Computed values

* amorphous Ga-Zn oxide (Ga:Zn = 1:2), Zn atom (bonded to 3 O; 3.67 Å from the defect) at an O vacancy holding one H (charge +1; as H on metal; the missing O was bonded to 3 Ga; nearest metals Ga at 1.8 Å, Ga at 1.9 Å, Ga at 2.5 Å, Zn at 3.4 Å and Zn at 3.6 Å): r²SCAN (remark: such values missed their lab check; a learned potential made the glass; includes a lasting rearrangement of the glass) C_Q (e²qQ/h) of ⁶⁷Zn 48.6 MHz, asymmetry η_Q of the quadrupole coupling tensor 0.51
* a-InZnO (In:Zn = 1:2), Zn atom (bonded to 4 O; 2.88 Å from the defect) at an O vacancy holding one H (charge -1; as H on metal; the missing O was bonded to 2 In and 2 Zn; nearest metals Zn at 1.9 Å, In at 2.1 Å, Zn at 2.4 Å, In at 2.5 Å and Zn at 2.9 Å): r²SCAN (remark: such values missed their lab check; a learned potential made the glass; it may ionize in a larger cell; metals trap two of the electrons, and in HSE06 such forms are almost never as stable as charge +1; includes a lasting rearrangement of the glass) C_Q (e²qQ/h) of ⁶⁷Zn 20.8 MHz, asymmetry η_Q of the quadrupole coupling tensor 0.35